SnPd2Li (space group Fm-3m, No. 225), iron at the palladium position, 1 in every 16 substituted / PBEsol (remark: doubtful: it includes the strain energy of another functional's geometry) / substitutional energy 1.66 eV
In3P2As (space group P3m1, No. 156), zinc at the indium position (next to 1 As and 3 P), 1 in every 12 substituted / revPBE (remark: doubtful: it includes the strain energy of another functional's geometry) / substitutional energy 0.61 eV
HfSi2 (space group C2/c, No. 15), germanium at the silicon position (next to 4 Hf and 4 Si), 1 in every 20 substituted / r2SCAN / substitutional energy 0.14 eV
ordered Ga0.5Al0.5As (space group P3m1, No. 156), titanium at the gallium position (site 3 of 3), 1 in every 9 substituted / PBEsol / substitutional energy 0.63 eV